Simulation summary

| compound | space group | method | remark | result |
|---|---|---|---|---|
| RuCo₄Al₅ | P4/mmm, no. 123 | PET-OMat-S (machine-learned potential) | - | elastic constant C44 131.2 GPa; Poisson's ratio (Hill) 0.254; longitudinal sound velocity vl (polycrystalline) 6.987 km s⁻¹; S-wave velocity of the polycrystalline material 4.016 km s⁻¹; Debye temperature from elastic wave velocities 579.5 K |
| TaNbMoMn | F4̄3m, no. 216 | DFT (PBEsol) | - | elastic constant C44 78.71 GPa; Poisson's ratio (Hill) 0.316; longitudinal sound velocity vl (polycrystalline) 5.662 km s⁻¹; S-wave velocity of the polycrystalline material 2.937 km s⁻¹; Debye temperature from elastic wave velocities 395.6 K |
| LaAg₂Sn | P6₃/mmc, no. 194 | MACE-MPA-0 (machine-learned potential) | - | elastic constant C44 30.29 GPa; Poisson's ratio (Hill) 0.340; longitudinal sound velocity vl (polycrystalline) 3.576 km s⁻¹; S-wave velocity of the polycrystalline material 1.760 km s⁻¹; Debye temperature from elastic wave velocities 203.2 K |
| Pd₂Ni₅ | R3̄m, no. 166 | EAM (force field) | - | elastic constant C44 49.26 GPa; Poisson's ratio (Hill) 0.330 |
| Cu₄TiTe₄ | I4̄2m, no. 121 | PET-OMat-S (machine-learned potential) | - | elastic constant C44 28.35 GPa; Poisson's ratio (Hill) 0.298; longitudinal sound velocity vl (polycrystalline) 3.693 km s⁻¹; S-wave velocity of the polycrystalline material 1.982 km s⁻¹; Debye temperature from elastic wave velocities 227.9 K |
| Ba₂AgO₂F | R3̄m, no. 166 | hybrid DFT (HSE06) | - | elastic constant C44 12.11 GPa; Poisson's ratio (Hill) 0.372; longitudinal sound velocity vl (polycrystalline) 3.550 km s⁻¹; S-wave velocity of the polycrystalline material 1.604 km s⁻¹; Debye temperature from elastic wave velocities 189.8 K |
| ZrPdHg₂ | P4/mmm, no. 123 | MACE-MPA-0 (machine-learned potential) | doubtful: it relaxed to a cell whose proportions differ from the given one's by over 8% | elastic constant C44 40.20 GPa; mixing enthalpy with respect to P4/mmm ZrHg and P4/mmm PdHg 25.36 meV per atom; Poisson's ratio (Hill) 0.385 |
| Cs₃K₂AgSb₂ | R3̄m, no. 166 | SevenNet-l3i5 (machine-learned potential) | - | elastic constant C44 4.58 GPa; Poisson's ratio (Hill) 0.262; longitudinal sound velocity vl (polycrystalline) 2.063 km s⁻¹; S-wave velocity of the polycrystalline material 1.172 km s⁻¹; Debye temperature from elastic wave velocities 110.2 K |
| KCrOsO₆ | P312, no. 149 | DFT (PBEsol) | not the ground state; doubtful | elastic constant C44 13.37 GPa; Poisson's ratio (Hill) 0.317; longitudinal sound velocity vl (polycrystalline) 4.260 km s⁻¹; S-wave velocity of the polycrystalline material 2.207 km s⁻¹; Debye temperature from elastic wave velocities 301.4 K |
| Zr₃PtCu₂Al₃ | P6̄2m, no. 189 | EAM (force field) | doubtful: it relaxed to a cell whose proportions differ from the given one's by over 8% | elastic constant C44 31.53 GPa; Poisson's ratio (Hill) 0.412; longitudinal sound velocity vl (polycrystalline) 4.389 km s⁻¹; S-wave velocity of the polycrystalline material 1.696 km s⁻¹; Debye temperature from elastic wave velocities 221.8 K |
| BePbSb₂ | I4̄2d, no. 122 | PET-OMAD-S (machine-learned potential) | - | elastic constant C44 28.13 GPa; maximum zone-centre vibrational frequency of the computational cell 494.1 cm^-1; Poisson's ratio (Hill) 0.303; longitudinal sound velocity vl (polycrystalline) 3.340 km s⁻¹; S-wave velocity of the polycrystalline material 1.775 km s⁻¹; Debye temperature from elastic wave velocities 193.2 K |
| SiSe2 | I-42d | MACE-MPA-0 (machine-learned potential) | - | elastic constant C44 21.43 GPa; Poisson's ratio (Hill) 0.240; longitudinal sound velocity vl (polycrystalline) 3.359 km s⁻¹; S-wave velocity of the polycrystalline material 1.966 km s⁻¹; Debye temperature from elastic wave velocities 214.9 K |